KSr2Nb3Ru8Sn5 (P4/mmm) | r²SCAN | magnetic moment per atom: 0.00 μB/atom
K2Na2TlHg2VSe6S2 (P2) | r²SCAN+rVV10 | magnetic moment per atom: 0.00 μB/atom
Ba2C3 (C2/m, No. 12) | r²SCAN | magnetic moment per atom: 0.00 μB/atom
Br24Li6Sn8Tl (P-1, No. 2) | HSEsol | magnetic moment per atom: 0.00 μB/atom
Ga2La6Pt (P-62m, No. 189) | r²SCAN | magnetic moment per atom: 0.00 μB/atom
TiRu3Al2 (P-3m1) | r²SCAN | magnetic moment per atom: 0.00 μB/atom
K2CuAsS4 (I-4) | HSE06 | magnetic moment per atom: 0.00 μB/atom
ordered Mg0.5Cd0.5S (P41212, No. 92) | r²SCAN+rVV10 | magnetic moment per atom: 0.00 μB/atom